Simulation summary

## Ni5PdTe8 in F-43m, No. 216
r²SCAN results
formation energy: -0.24 eV per atom

## Sc9In3O2 in P-3m1, No. 164
r²SCAN results
formation energy: -1.25 eV per atom

## LiSb2F7 in Pnma, No. 62
r²SCAN+rVV10 results
formation energy: -2.66 eV per atom

## K2CoSiO4 in Pca2_1, No. 29
r²SCAN+U results
formation energy: -2.29 eV per atom

## BaMgAgBi2 in I-4m2, No. 119
r²SCAN+rVV10 results
formation energy: -0.57 eV per atom

## C12H8CoN4O2 in P2_1/c, No. 14
r²SCAN+rVV10 results
formation energy: -0.10 eV per atom

## ordered CaMg0.5Zn4.5 in R-3m, No. 166
r²SCAN results
formation energy: -0.16 eV per atom

## Ag7SnTe6 in R3, No. 146
r²SCAN+rVV10 results
formation energy: -0.05 eV per atom

## TlScGeCl6 in P312, No. 149
r²SCAN+rVV10 results
formation energy: -1.69 eV per atom

## CsMgTiF6 in Imma, No. 74
r²SCAN+U results
formation energy: -3.66 eV per atom

## ordered Hf0.5Ti0.5Zn3 in P4/mmm, No. 123
r²SCAN results
formation energy: -0.22 eV per atom

## AgMnBrCl6 in C2, No. 5
r²SCAN+U+rVV10 results
formation energy: -0.68 eV per atom

## Y2CuGa3 in Fmmm, No. 69
r²SCAN results
formation energy: -0.68 eV per atom

## La12CuIn3 in P4/mmm, No. 123
r²SCAN results
formation energy: -0.25 eV per atom

## SrMgAl4 in P6/mmm, No. 191
r²SCAN results
formation energy: -0.16 eV per atom

## B2 TiRh in Pm-3m, No. 221
r²SCAN results
formation energy: -0.77 eV per atom
observed: TiRh (phase not stated): formation enthalpy -143 kJ/mol (calorimetry at 1400 K, high-temperature mixing calorimetry)

## La6In2ON in Fm-3m
r²SCAN+rVV10 results
formation energy: -1.36 eV per atom

## ZrNb2Ga2 in P4/mbm, No. 127
r²SCAN results
formation energy: -0.48 eV per atom

## Th6RuTe2 in P-62m, No. 189
r²SCAN+rVV10 results
formation energy: -0.71 eV per atom

## Y2Cu2Ag in P4/mbm, No. 127
r²SCAN results
formation energy: -0.24 eV per atom

## V6CrRu in Cmmm, No. 65
r²SCAN results
formation energy: -0.17 eV per atom

## La2ZnAl7 in P4mm, No. 99
r²SCAN results
formation energy: -0.43 eV per atom

## Ti6VGa5 in P2/m, No. 10
r²SCAN results
formation energy: -0.46 eV per atom

## Ca2MgGe2 in P4/mbm, No. 127
r²SCAN results
formation energy: -0.61 eV per atom